DFT results

* monoclinic ordered GeTe0.5S0.5(10-1) slab (#11), terminated by Ge over S, from the bulk band edges: r2SCAN EA 3.85 eV
* tetragonal LiBeP (#129), H interstitial (H(i)): r2SCAN with HSE06 band edges (remark: further charges may be stable) (+1/−1) CTL above the VBM 0.97 eV, (+1/−1) CTL below the CBM 0.80 eV
* chalcopyrite AgInSe2 (I-42d), Se on In's site, in the growth that favours it most: r2SCAN+rVV10 with HSE06 band edges formation energy at the VBM for charge state +1 1.24 eV, formation energy at the VBM for charge state 0 1.63 eV, formation energy at the VBM for charge state -1 2.34 eV
* FeGe2 (I4/mcm), (100) surface, ending in Ge over Fe: r2SCAN outward relaxation of surface Ge atoms relative to the slab center 0.01 Å